Computed values

Within rVV10, C10H22MgN4O16P4 (space group #2) (2 GPa) is found to have a calculated VBM–CBM gap of 4.22 eV.

Within LDA, TiMnPd6 (space group #123) is found to have an elastic constant C13 of 179.2 GPa, an elastic constant C33 of 283.1 GPa, an elastic constant C44 of 122.5 GPa, a highest spin moment of any atom of 3.787 Bohr magnetons, a magneto-crystalline anisotropy energy per atom (positive values indicate an easy axis) of -0.014 meV atom⁻¹ and a uniaxial magnetocrystalline anisotropy constant Ku (positive for easy axis) of -0.164 MJ/m³.

Within HSE06+D3(BJ), C8H6N2O2Se4 (space group #2) (-0.8% equibiaxial strain in (100)) (remark: doubtful) is found to have a conduction-band effective mass of 0.72 mₑ.

Co2FePd (space group P4/nmm) was studied in r2SCAN, where its calculated VBM–CBM gap equals 0.00 eV.

Within r2SCAN, PtAuSe2 (space group #10) is found to have a mass density of 10.18 g/cm³, a ⟨dNN⟩ of 2.448 angstrom, a lattice parameter along the a axis of 7.000 angstrom, a unit-cell parameter b of 3.728 angstrom, a unit cell dimension c of 7.660 angstrom and a ∠(a, c) of the conventional cell of 116.2 degrees.

Pd3TeSSe4 (space group #156) (+1.5% equibiaxial strain in (0001)) was studied in HSE06+D3(BJ), where its DOS near EF (about ±0.2 eV) equals 0.319 states/eV per atom.

Hf3Zr2In3 (space group #71) was studied in HSE03, where its DOS near EF (about ±0.2 eV) equals 0.612 states/eV per atom.

Sr4NbSb3O14 (space group #8) (-1% equibiaxial strain in (001)) was studied in PBEsol, where its cell volume per atom equals 13.8 Å³/atom.

Ca3Fe2CuO8 (space group #47) was studied in CHGNet 0.3.0 (machine-learned potential), where its lowest zone-centre optic mode frequency (negative when imaginary) equals -243.5 cm-1.

TaMo (space group C2/m) was studied in HSE06, where its ΘD (elastic) equals 345.2 K.

TaW2Ag (space group #225) was studied in HSE06, where its DOS near EF (about ±0.2 eV) equals 0.524 states/eV per atom.

Within vdW-DF2, Mo4Al3 (space group #69) is found to have a DOS near EF (about ±0.2 eV) of 0.569 states/eV per atom.